Hf2Sn2SeS7 [P1] by HSE06 => calculated bandgap energy 0.67 eV
Ag4Br3Cl [Pm-3m] by TPSS (remark: doubtful: it includes the strain energy of another functional's geometry) => excess enthalpy over a mechanical mixture of Fm-3m AgCl and Fm-3m AgBr 4.069 meV per atom
wurtzite MgTe [P63mc], (11-20) face, thickness t = 11.5 Å by HSE06 => electron affinity 2.95 eV
Sr6GaN5 [P63/mcm], C_N (3-fold site), sublattice concentration 1/10 by r²SCAN => lattice constant a 6.701 Å, c-axis length 13.04 Å, mean dopant–nearest-neighbour distance 1.953 Å, relative change in mean atomic volume 1.086 %
SnSiO4 [Pmn21], (100) face, thickness t = 4.4 Å by rigid-ion Morse (force field) => E_surf 2.11 J m-2
monoclinic NaNiO2, (100) face, thickness t = 10.0 Å by LDA+U => net magnetic moment μ 0.25 μ_B/atom
TiSi5C6 [P3m1] by GGA-PBEsol => calculated maximum bandgap in the neighbourhood of the Fermi energy 0.874 eV, calculated energy of the lowest unoccupied state relative to the highest occupied state 0.874 eV
MgZn4O5 [Cm], neutral H_i, 30-atom host supercell by mBJ => calculated maximum bandgap in the neighbourhood of the Fermi energy 2.637 eV, calculated energy of the lowest unoccupied state relative to the highest occupied state 0.000 eV [lab value: Zn0.8Mg0.2O (alloy, wurtzite, P63mc): optical gap 3.75 eV (film, 300 K, nominal composition, Mg fraction 0.1725 by EDX, Tauc plot of absorption)]
WMoS4 [R3m], neutral Li_i, vs. pure elements, 24 atoms/cell by GGA-PBE (remark: doubtful: it includes the strain energy of another functional's geometry) => E_f -0.19 eV
pyrite-type SiP2 by PBEsol+D3(BJ) => density of states within about 0.4 eV of the Fermi energy 0.141 states/eV per atom
Hf2Sn2Se3STe4, sheet by GGA-PBE => density of states within about 0.4 eV of the Fermi energy 0.264 states/eV per atom, enthalpy of mixing from the two-dimensional end members HfSnSe2Te2 and HfSnS2Te2 of the same structure type -1.439 meV per atom
HfMoCN [P3m1], (11-20) face, thickness t = 5.9 Å by LDA => E_surf 3.10 J m-2